With harmonic transition-state theory on rev-vdW-DF2, we obtain for OH* → H* + O* on O-precovered Ru(10-15) (8.9 O atoms/nm²) (cell cross-section 1.35 nm^2) (remark: this method missed its lab check on clean surfaces' barriers; the layer rearranges into a higher form than its reference, and a lower one may exist; the barrier may be too high, as the path starts above the reactants' lowest state; the search may have missed a lower arrangement of the layer) a log10 of the backward rate constant in s⁻¹ (300 °C, per site at unit coverages) of 7.7.
With PBE0-D3(BJ)/SMD//B3LYP-D4, we obtain for the aqueous SiF3-OGe(OH)3 + H3PO4 reaction (Si–O cleavage, SiGe oxide cluster model) (extra explicit waters: 3, etchant: 1 M, mechanism: associative, path: alternative to the lowest found) (remark: this method missed its lab check) a Gibbs energy barrier at 25 °C (largest rise from the reactants or any minimum reached first) of 54.0 kJ/mol.
Calculations on an antiparallel bilayer of CdI2-type ZnBr2 on GaSe in AbbA AcB stacking (site letters run upward, cations lowercase and anions uppercase, layers constrained to equal in-plane lattice constants) with rev-vdW-DF2 (remark: not checked against measurements; sensitive to the choice of valence shells) yield an energy relative to AbbA BaC stacking of 57.44 meV per unit cell and an interlayer spacing between the facing atomic planes of 3.849 Å.
With PBEsol on HSE06 geometries, we obtain for the vacancy-Sc pair (VGa–ScGa) in wurtzite gallium mononitride (P6_3mc) (charge 0, spin 3/2, about Cs symmetry, nucleus: Ga with 4 N at 1.92 to 1.94 Å, 3.9 Å from the atom with the most spin, mean of 2 alike) (remark: the isotropic part lacks core polarization) an isotropic ⁶⁹Ga hyperfine coupling a of -27.1 MHz and an axial ⁶⁹Ga hyperfine coupling b (A∥ = a + 2b) of -0.58 MHz.
With RPBE//rev-vdW-DF2, we obtain for the reaction Ru(acac)2(CO)2* → Ru(acac)2(CO)* + CO* on Al-terminated RuAl(100) precovered with 11.2 H per nm² (1.61 nm² cell, acac: acetylacetonate) (remark: any barrier to entering the layer is left out) an energy of the transition state relative to the gas-phase reactant of -1.15 eV.
With DD-PBE0 on r2SCAN geometries, we obtain for Co_i in amorphous Hf2Si2O5N2 (charge state 0, averaged over cells) (remark: not checked against measurements; a learned potential made the glass) a barrier to migrate 10 Å from its lowest site of 1.90 eV.
Calculations on O-deficient site (V_O) with added S close to the a-La2O3/a-SiO2 interface (at a depth of 1.8 Å in amorphous La2O3 from interface 1) with HISS (remark: one site in one model; the defect moves or rebonds away from this site; a lower structure may be missing; the passivant doesn't stay bonded at the defect; includes a wider rearrangement of the stack; an unsure charge correction; its depth differs with its charge; not checked against measurements) yield a binding energy (positive if bound) relative to a free S atom (Fermi level at the VBM of amorphous La2O3) of 15.31 eV and a binding energy (positive if bound) relative to a free S atom (Fermi level at mid-gap of amorphous La2O3) of 4.61 eV.
Calculations on Cd on Ga's site next to a vacancy of P in zinc-blende GaP (F-43m) (in its lowest form at each charge) with DFT-HSE06 (remark: not checked against measurements) yield a change in formation energy at a hydrostatic volume change of -1.5% (charge -1, Fermi level at the valence band top) of -108 meV, a change in formation energy at a hydrostatic volume change of +1.5% (charge -1, Fermi level at the valence band top) of 89 meV, a change in formation energy at -2% biaxial strain in the (001) plane in the most favourable orientation (charge -1, Fermi level at the valence band top) of -423 meV, a change in formation energy at -1% strain under uniaxial stress along [110] in the most favourable orientation (charge -1, Fermi level at the valence band top) of -135 meV and a change in formation energy at +1% strain under uniaxial stress along [110] in the most favourable orientation (charge -1, Fermi level at the valence band top) of -62 meV.
Calculations on an N atom (bonded to 3 Ga at 1.84 to 1.85 Å; 2.2 Å from the defect's centre; 3.5 Å into the GaN from the interface at the N face (000-1) of GaN) at a Ga vacancy (charge -3; 4.2 Å into the GaN from the interface at the N face (000-1) of GaN) in a stack of Al2O3/GaN(0001) interface with r2SCAN ΔSCF on HSE06 geometries (remark: atoms' shifts narrowly missed their lab check; one small model of the interface; the glass has partly ordered) yield a core-level N 1s binding-energy shift (relative to the same atom without the defect) of -2.48 eV.
With r2SCAN+rVV10, we obtain for a neutral O atom on P's site in H-covered GaP(001)-2×2 (one H on each dimer, 1.18 nm² cell) (remark: this method missed its lab check; includes a rearrangement of the surface; the dopant has lost some of that site's bonds) a segregation energy from the ninth atomic layer to the top atomic layer (a covered site) (negative if favourable) of -1.30 eV, a segregation energy from the ninth atomic layer to the top atomic layer (a threefold site next to one anion) (negative if favourable) of -0.87 eV and a segregation energy from the ninth atomic layer to the fifth atomic layer (negative if favourable) of -0.28 eV.
With DFT-HSE06, we obtain for the Na-Ag pair (NaZn–AgZn) in wurtzite zinc monoxide (P6_3mc) (charge -1, spin 1/2, about Cs symmetry, nucleus: Na with 4 O at 2.17 to 2.25 Å, part of the defect, 2.96 Å from the atom with the most spin) (remark: sensitive to the k-mesh; the isotropic part lacks core polarization) an isotropic ²³Na hyperfine coupling a of -3.92 MHz and an axial ²³Na hyperfine coupling b (A∥ = a + 2b) of -0.56 MHz.
With r2SCAN+rVV10, we obtain for the etch step (*O)3Si(OH) + H2O(g) → (*O)2Si(OH)2 + *OH (H2O breaking the Si-O back bond, with a neighbouring group of the surface as the proton's relay) on (101) α-cristobalite SiO2 bearing 4.9 NH2 groups per nm² (supercell cross-section 1.63 nm²) (remark: not checked against measurements; the surface is metastable, as it has a lower form) an adsorption energy before reaction (negative if bound) of -0.58 eV, a reaction energy (from the separated reactants to the product) of -0.07 eV and a reaction energy (from the separated reactants to the product, at the best site found) of -0.14 eV.